First-principles data

Task: estimate the MACE-MPA-0 (machine-learned potential) result for the (100) surface of Ni2Cu5 (C2/m) (11.9 Å film).
Answer: E_surf 1.82 J/m²

In experiments on GaSe (phase not stated), the ionisation energy is 5.4 eV.
Task: estimate the rev-vdW-DF2 result for a 2D sheet of gamma-gallium monoselenide (1 layer).
Answer: ionization energy 6.02 eV

Experiment gives TlGaTe2 (I4/mcm) a Debye temperature of 155 K (TlSe type).
Task: estimate the PBEsol result for tetragonal thallium gallium ditelluride (I4/mcm).
Answer: c44 18.88 GPa, Voigt-Reuss-Hill Poisson ratio ν_VRH 0.260, longitudinal sound velocity vl (polycrystalline) 2.625 km s⁻¹, vt (polycrystal) 1.496 km s⁻¹ and Debye temperature from elastic constants 160.5 K

Task: estimate the PBEsol+D3 result for a 2D sheet of rhombohedral BiSbSe3 (R3m) (1 layer) (remark: doubtful).
Answer: ionization energy 5.69 eV

Task: estimate the MACE-MPA-0+D3(BJ) (machine-learned potential) result for monoclinic MgScIn5HfO12 (C2).
Answer: highest Γ-point phonon frequency of the simulation cell 747.0 1/cm

Task: estimate the r2SCAN+SOC result for the (11-20) surface of hexagonal ordered Ta0.5Nb0.5N (P-6m2) (4.4 Å film) (remark: doubtful: it includes the strain energy of another functional's geometry).
Answer: E_surf 2.75 J/m²

Experiment gives CaF2 (fluorite, Fm-3m) a surface energy of 0.45 J/m² (controlled cleavage).
Task: estimate the PBE+D3(BJ) result for the (0 1 0) surface of cotunnite-type calcium difluoride (7.3 Å film) (remark: doubtful: it includes the strain energy of another functional's geometry).
Answer: E_surf 0.71 J/m²

Q: What does PBEsol give for the (1 0 0) surface of monoclinic silicon(IV) oxide (P21) (4.4 Å film)?
A: The average nearest-neighbor distance is 1.632 angstrom, the distance between the top and bottom atomic planes of the slab is 2.266 angstrom and the shortest interatomic distance d_min is 1.613 angstrom.

Q: What does LDA give for a 2D sheet of tetragonal aurous bromide (P42/ncm) (3 layers)?
A: The electron effective mass is 0.71 m₀.

Task: estimate the PBE result for a Ge atom occupying a Sn lattice site in tetragonal ordered Sn0.5Si0.5O2 (P-421m) (1 in 4).
Answer: theoretical maximum gap around the Fermi energy 2.245 eV and theoretical gap between the highest occupied and lowest unoccupied levels 2.245 eV

Task: estimate the RPBE result for the (1 0 0) surface of ferroelectric orthorhombic zirconium(IV) oxide (10.5 Å film).
Answer: ionization energy 7.14 eV

Task: estimate the HSEsol result for the (001) surface of ZrTiO4 (P2/c) (5.2 Å film).
Answer: E_vac − E_CBM 2.69 eV

Q: What does r2SCAN give for the (11-20) surface of trigonal Ga2NAs (P3m1) (7.1 Å film)?
A: The E_surf is 0.11 J/m².

Task: estimate the r2SCAN result for the (1 0 0) surface of orthorhombic ordered Ga0.2Al0.8Sb (Imm2) (8.7 Å film).
Answer: average nearest-neighbor distance 2.656 angstrom, distance between the top and bottom atomic planes of the slab 7.128 angstrom and shortest interatomic distance d_min 2.632 angstrom

Task: estimate the PBEsol result for monoclinic Al3In3P4As2 (Cm).
Answer: electron effective mass 0.15 m₀

Task: estimate the LDA result for the (1 1 0) surface of CsCl-type ruthenium monosilicide (12.4 Å film).
Answer: density of states N(E) averaged over approximately EF ± 0.2 eV 0.316 states/eV per atom

Q: What does PBE give for a Zr atom occupying a Hf lattice site in D023 hafnium trialuminide (I4/mmm) (25% Zr)?
A: The a-axis lattice constant is 4.004 angstrom, the cell parameter along the c axis is 17.23 angstrom, the mean dopant–neighbour distance over the 12 closest atoms is 2.910 angstrom and the change in cell volume per atom is 0.401 %.

As measured, undoped Si3N4 (amorphous) has a band gap of 5.0 eV (298 K).
Q: What does HSE06 give for a neutral N-site vacancy in willemite-II trisilicon tetranitride (I-43d) (28-atom cell)?
A: The theoretical maximum gap around the Fermi energy is 2.349 eV, the theoretical gap between the highest occupied and lowest unoccupied levels is 0.000 eV, the M_tot per cell is 1 μ_B and the maximum spin magnetic moment on a single atom is 0.098 μ_B.

Task: estimate the HSE06 result for trigonal Al2InGa3As6 (P31m) (remark: doubtful: it includes the strain energy of another functional's geometry).
Answer: alloy formation enthalpy from the P3m1 parent compounds InGaAs2 and AlGaAs2 -4.528 meV atom⁻¹

Q: What does HSE06 give for tetragonal Y4P2Se2S (P-42m) (remark: doubtful: it includes the strain energy of another functional's geometry)?
A: The alloy formation enthalpy from the P-43m parent compounds Y4P2Se3 and Y4P2S3 is -1.056 meV atom⁻¹.

Q: What does LDA give for a neutral S-site vacancy in a sheet of tungsten(IV) sulfide (36-atom cell)?
A: The E_vac − E_CBM is 4.58 eV.

Experimentally, InGaO3 (β-Ga2O3 type, C2/m) has a band gap of 3.3 eV (approximate).
Task: estimate the HSE06@PBE result for rhombohedral InGaO3 (R3c).
Answer: theoretical maximum gap around the Fermi energy 3.557 eV and theoretical gap between the highest occupied and lowest unoccupied levels 3.557 eV

Q: What does optB88-vdW give for a 2D sheet of monoclinic BiGaTa2Se8 (P2) (2 layers)?
A: The ionization energy is 5.66 eV.

Q: What does LDA give for the (1 1 0) surface of tetragonal Ti2Ag (I4/mmm) (8.1 Å film)?
A: The WF is 4.14 eV.

Q: What does PET-MAD-S 1.6 (machine-learned potential) give for monoclinic ordered Ge0.5Si0.5P (Cm)?
A: The lowest zone-centre optic mode frequency (negative when imaginary) is 128.3 1/cm.

Q: What does PBE+D3(BJ) give for neutral interstitial Se in trigonal ordered SnPtS0.5Se3.5 (P3m1) (36-atom cell, from the pure elements)?
A: The E_form is 1.66 eV.

Q: What does PBE give for the (0 0 1) surface of monoclinic Ni3Te2 (P21/m) (15.2 Å film)?
A: The WF is 4.58 eV.

Task: estimate the PBE+D3(BJ) result for monoclinic ordered Sb2S0.5SeTe1.5 (Cm).
Answer: Hill-averaged shear modulus GH 24.54 GPa, E_Hill 61.09 GPa and Voigt-Reuss-Hill Poisson ratio ν_VRH 0.245

Q: What does PBE+D3(BJ) give for WMoTe4 (Pm)?
A: The cell volume per atom is 24.5 Å3/atom.

Q: What does HSE06@PBE give for monoclinic ordered In0.5Ga0.25Al0.25N (Cm)?
A: The theoretical VBM–CBM gap is 1.71 eV.

Task: estimate the r2SCAN result for the (11-20) surface of rhombohedral SiC3 (R3m) (5.6 Å film).
Answer: E_vac − E_CBM 4.67 eV

Q: What does PBE give for a Ni atom occupying a Sn lattice site in cubic Ba2TiSnO6 (Fm-3m) (1 in 4)?
A: The ΔE_sub is 4.22 eV.